First-principles data

step in which adsorbed CH3CH2OH and adsorbed Cl react to give adsorbed CH3CH2O and adsorbed HCl on Mo(110) by r2SCAN+rVV10//rev-vdW-DF2 (remark: the same calculation in rev-vdW-DF2 missed its lab check) => ETS − EIS, with the reactants adsorbed separately as the initial state 1.36 eV
surface reaction Zn(C2H5)2F(ads) + RuOF3(ads) → RuO(C2H5)F3(ads) + Zn(C2H5)F(ads) on Ru(0001) by r2SCAN+rVV10//rev-vdW-DF2 (remark: the same calculation in rev-vdW-DF2 missed its lab check; further bonds break past the saddle) => ETS − EIS, with the reactants adsorbed separately as the initial state 0.86 eV
the reaction Ni(tmeda)Cl2* + Al* → Ni(tmeda)Cl* + AlCl* on Al/Ni-terminated NiAl(110), tmeda: tetramethylethylenediamine by optB88-vdW//rev-vdW-DF2 (remark: the same calculation in rev-vdW-DF2 missed its lab check) => ETS − EIS, with the reactants adsorbed separately as the initial state 0.10 eV
surface reaction WOCl4(ads) + SiH3(ads) → WOCl3(ads) + SiH3Cl(ads) on W(110) by RPBE//rev-vdW-DF2 => ETS − EIS, with the reactants adsorbed separately as the initial state 0.53 eV
the reaction Ni(dmap)* + O* → Ni(CH3N(CH2)CH2CH(CH3)O)* + OH* on Ni(111), dmap: 1-dimethylamino-2-propoxide by rev-vdW-DF2 (remark: this method missed its lab check) => ETS − EIS, with the reactants adsorbed separately as the initial state 1.51 eV
Ta(CH3)3Cl2(a) + Al(a) → Ta(CH3)3Cl(a) + AlCl(a) on Al3Ta(110) (Al-terminated) by optB88-vdW//rev-vdW-DF2 (remark: the same calculation in rev-vdW-DF2 missed its lab check; an adsorbed state has a lower form, perhaps behind a barrier; the path may rise further; only an estimate, as no saddle converged) => ETS − EIS, with the reactants adsorbed separately as the initial state 0.09 eV
cyclo[C(O)CH2CHCHCHCHCH2CH](ads) + O(ads) → cyclo[C(O)CH2CHCHCHCHCHCH](ads) + OH(ads) on Cu(111) by rev-vdW-DF2 (remark: this method missed its lab check) => ETS − EIS, with the reactants adsorbed separately as the initial state 0.41 eV
SiN(CH3)2 + H → HN(CH3)2 + Si (all species adsorbed on Ni-terminated δ-Ni2Si(100), indexed with b < a < c) by RPBE//rev-vdW-DF2 => ETS − EIS, with the reactants adsorbed separately as the initial state 1.76 eV
NH3* + F* -> NH2* + HF* step on the Si-terminated NbSi2(10-12) slab by r2SCAN+rVV10//rev-vdW-DF2 (remark: the same calculation in rev-vdW-DF2 missed its lab check) => ETS − EIS, with the reactants adsorbed separately as the initial state 1.24 eV
reaction PtF6* + Si* → PtF5* + SiF* on Si-terminated PtSi(011) (axes b < a < c) by optB88-vdW//rev-vdW-DF2 (remark: the same calculation in rev-vdW-DF2 missed its lab check; the surface itself rearranges; DFT didn't follow the whole path) => ETS − EIS, with the reactants adsorbed separately as the initial state 0.66 eV
reaction Ti(CH3CH(CH3)O)* + H* → Ti* + CH3CH(CH3)OH* on Si-terminated C49-TiSi2(021) (axes a < c < b) by RPBE//rev-vdW-DF2 (remark: only an estimate, as no saddle converged) => ETS − EIS, with the reactants adsorbed separately as the initial state 2.22 eV
Langmuir–Hinshelwood step CH3OH* + Cl* → CH3O* + HCl* on the (111) surface of Ir precovered with 7.8 Cl per nm², 1.03 nm² cell by r2SCAN+rVV10//rev-vdW-DF2 (remark: the same calculation in rev-vdW-DF2 missed its lab check on clean surfaces' barriers; the layer rearranges into a higher form than its reference, and a lower one may exist; the barrier may be too high, as the path starts above the reactants' lowest state; the search may have missed a lower arrangement of the layer) => ETS − EIS, with the reactants adsorbed separately as the initial state 1.48 eV, reverse barrier height, Eb,rev, from products at infinite separation on the surface 0.27 eV
the reaction Me-amd* + CH3OH* → HMe-amd* + CH3O* on Rh(111), HMe-amd: N,N'-dimethylacetamidine, Me-amd: N,N'-dimethylacetamidinate by RPBE//rev-vdW-DF2 => ETS − EIS, with the reactants adsorbed separately as the initial state 0.66 eV
reaction Co(tmeda)(C2H5)Cl* + H* → Co(tmeda)Cl* + C2H6* on Al/Co-terminated CoAl(110), tmeda: tetramethylethylenediamine by rev-vdW-DF2 (remark: this method missed its lab check; the program warned about an electronic state) => ETS − EIS, with the reactants adsorbed separately as the initial state 1.14 eV
the reaction H2* + I* → HI* + H* on Si-terminated hexagonal MoSi2(10-11) by r2SCAN+rVV10//rev-vdW-DF2 (remark: the same calculation in rev-vdW-DF2 missed its lab check; the surface itself rearranges; DFT didn't follow the whole path) => ETS − EIS, with the reactants adsorbed separately as the initial state 1.27 eV
the reaction Ti(N(CH3)2)(NH)* + H* → Ti(NH)* + HN(CH3)2* on N/Ti-terminated TiN(100) by RPBE//rev-vdW-DF2 (remark: the saddle is only one stage's, and another may be higher; DFT didn't follow the whole path) => ETS − EIS, with the reactants adsorbed separately as the initial state 1.20 eV
NH3* + I* -> NH2* + HI* step on the Si-terminated NiSi2(111) slab by optB88-vdW//rev-vdW-DF2 (remark: the same calculation in rev-vdW-DF2 missed its lab check; a lower minimum lies just before the saddle) => ETS − EIS, with the reactants adsorbed separately as the initial state 1.08 eV
H2O(a) + O(a) → 2 OH(a) step on the CoSi(100) slab with both Co and Si in the terminating layer by r2SCAN+rVV10//rev-vdW-DF2 (remark: the same calculation in rev-vdW-DF2 missed its lab check; the energy of spin polarization is rev-vdW-DF2's; a lower minimum lies just before the saddle; the slab's lower magnetic state isn't used) => ETS − EIS, with the reactants adsorbed separately as the initial state 0.09 eV
surface reaction NH3(ads) + O(ads) → NH2(ads) + OH(ads) on N-terminated ε-TaN(10-11) by r2SCAN+rVV10//rev-vdW-DF2 (remark: the same calculation in rev-vdW-DF2 missed its lab check) => ETS − EIS, with the reactants adsorbed separately as the initial state 0.92 eV
step in which adsorbed HfCl4 and adsorbed H react to give adsorbed HfCl3 and adsorbed HCl on Hf/N-terminated HfN(100) by r2SCAN+rVV10//rev-vdW-DF2 (remark: the same calculation in rev-vdW-DF2 missed its lab check; the program warned about an electronic state; freeing the products takes more than this barrier; probably too high; only an estimate, as no saddle converged; a reactant or product has no intact minimum) => ETS − EIS, with the reactants adsorbed separately as the initial state 3.18 eV
the reaction SiCl* + H* → HCl* + Si* on Si-terminated CoSi2(111) by rev-vdW-DF2 (remark: this method missed its lab check) => ETS − EIS, with the reactants adsorbed separately as the initial state 1.77 eV
step in which adsorbed CH3CH and adsorbed O react to give adsorbed CH3C and adsorbed OH on Co(0001) by rev-vdW-DF2 (remark: this method missed its lab check) => ETS − EIS, with the reactants adsorbed separately as the initial state 1.06 eV
AlH(CH3)2* + TiI4* -> AlH(CH3)2I* + TiI3* on γ-TiAl(110) with Al termination by optB88-vdW//rev-vdW-DF2 (remark: the same calculation in rev-vdW-DF2 missed its lab check; an adsorbed state has a lower form, perhaps behind a barrier; close to its periodic image, so may depend on the cell's size; only an estimate, as no saddle converged; the top lies below the separated reactants or products) => ETS − EIS, with the reactants adsorbed separately as the initial state -1.31 eV
reaction RuCl2(CO)3* + Si* → RuCl(CO)3* + SiCl* on Ru/Si-terminated CsCl-type RuSi(110) by RPBE//rev-vdW-DF2 => ETS − EIS, with the reactants adsorbed separately as the initial state 0.41 eV
reaction Sc(acac)* + H* → Sc* + Hacac* on Al/Sc-terminated Al3Sc(111), Hacac: acetylacetone (enol), acac: acetylacetonate by optB88-vdW//rev-vdW-DF2 (remark: the same calculation in rev-vdW-DF2 missed its lab check; the saddle is only one stage's, and another may be higher; the barrier may be too low, as DFT didn't follow the whole path; DFT didn't follow the whole path) => ETS − EIS, with the reactants adsorbed separately as the initial state 3.65 eV
IrCl(CO)3* + AlH3* → Ir(CO)3* + AlH3Cl* step on the (110) surface of IrAl with mixed Al/Ir termination by optB88-vdW//rev-vdW-DF2 (remark: the same calculation in rev-vdW-DF2 missed its lab check; a bond is so stretched that an adsorbate may be little more than its pieces; the path may rise further; the barrier may be far too high, as the path may not begin at the reactant's lowest pose; only an estimate, as no saddle converged) => ETS − EIS, with the reactants adsorbed separately as the initial state 1.01 eV
β-Mo2N(001) surface reaction MoO(NH)(OH)(ad) + H(ad) → MoO(NH)(ad) + H2O(ad) (Mo/N termination) by rev-vdW-DF2 (remark: this method missed its lab check) => ETS − EIS, with the reactants adsorbed separately as the initial state 1.32 eV
ligand transfer from Al(CH3CH(CH2)CH3)3Cl* to Ti(CH3)Cl2* giving Al(CH3CH(CH2)CH3)2Cl* and Ti(CH3CH(CH2)CH3)(CH3)Cl2* on Al-terminated Al3Ti(110) by optB88-vdW//rev-vdW-DF2 (remark: the same calculation in rev-vdW-DF2 missed its lab check) => ETS − EIS, with the reactants adsorbed separately as the initial state 0.94 eV